{"formula": "Fe2ZrSn2", "sg": "I4/mmm", "xc": "PET-OMat-S (machine-learned potential)", "volume [Å³ per atom]": 18.9}
{"formula": "AuGaBrI3", "sg": "P1", "xc": "rVV10", "computed band gap [eV]": 1.60}
{"formula": "Mo3VS8", "sg": "P-6m2, hexagonal", "case": "P = 1.5 GPa", "xc": "DFT-LDA", "density of states within about 0.4 eV of the Fermi level [states/eV per atom]": 0.228, "largest spin moment on one atom [μB]": 0.000}
{"formula": "HfTa3CN2", "sg": "Imm2, orthorhombic", "xc": "mBEEF", "density of states within about 0.2 eV of the Fermi level [states/eV per atom]": 0.394}